First-principles data

| Compound | Space group | System | Method | Volume difference of the chalcopyrite polymorph relative to the original structure [%] | DFT energy gap change ΔEg (initial phase → chalcopyrite) [eV] |
|---|---|---|---|---|---|
| LiN2Nb | R-3m | type: chalcopyrite | a second structure type | 26.0 | 0.94 |